- Al3BC3 (P63/mmc, #194): r2SCAN magnetic moment 0.00 μB per atom
- CrCuO4 (P21/m, #11): r2SCAN+rVV10 magnetic moment 0.00 μB per atom
- Ga2ScO2 (R-3m, #166): r2SCAN magnetic moment 0.00 μB per atom
- ZnCuAgSiS4 (I-4, #82): HSEsol magnetic moment 0.00 μB per atom
- AgCsTeSe2 (C2/m, #12): r2SCAN+rVV10 magnetic moment 0.00 μB per atom
- Hf2Ga5La2Ca4Si4BO28 (C2, #5): HSE06 magnetic moment 0.00 μB per atom
- Co2Nb3Si (Fd-3m, #227): r2SCAN magnetic moment 0.40 μB per atom
- Nb7Cu3O19 (P21, #4): r2SCAN+U magnetic moment 0.00 μB per atom
- Ca4La3CoMn7O24 (R3): HSE06 magnetic moment 0.08 μB per atom
- SrPH (P21/m): HSEsol magnetic moment 0.00 μB per atom
- Cs16Li16Co7O27(BO3)(O2) (P1): r2SCAN+U (remark: the magnetic order is undecided) magnetic moment 0.08 μB per atom
- Nb2N3 (P42/nmc, #137): r2SCAN magnetic moment 0.00 μB per atom